Computed values

Calculations on the (101) surface of NiGa2 (I4/mmm) (no spin) with r2SCAN yield a surface energy γ of 1.44 J m⁻². Calculations on the (10-14) Ca2AsI surface (No. 166) with r2SCAN yield a surface energy γ of 0.42 J m⁻². Calculations on the (010) barium titanium oxide surface (No. 20) with r2SCAN yield a surface energy γ of 0.86 J m⁻². With r2SCAN, we obtain for the (010) SrMg2AlN3 surface (No. 58) (remark: may be polar) a surface energy γ of 2.85 J m⁻². With r2SCAN, we obtain for the (100) surface of Hf2Ta4Rh7Sb7 (P1) a surface energy γ of 1.66 J m⁻². Calculations on the (01-11) KLa2SbTe2 surface (No. 164) with r²SCAN+rVV10 yield a surface energy γ of 0.61 J m⁻². Calculations on the (321) indium monochloride surface (No. 221) with r²SCAN+rVV10 (remark: perhaps lowered by a distortion) yield a surface energy γ of 0.22 J m⁻². With r2SCAN, we obtain for the (310) HgZn2Si3As6 surface (No. 33) (remark: may be polar) a surface energy γ of 0.60 J m⁻².